DFT results

CdZnO2 [P3m1], N substituting for O (next to 4 Zn), 1 in 16
functional: r²SCAN
lattice constant a: 3.388 Å
c-axis length: 11.31 Å
mean dopant–neighbour distance over the 4 closest atoms: 1.985 Å
volume change per atom: -0.088 %

CSn [P3m1, no. 156]
functional: GGA-PBEsol
lattice constant a: 3.539 Å
c-axis length: 9.010 Å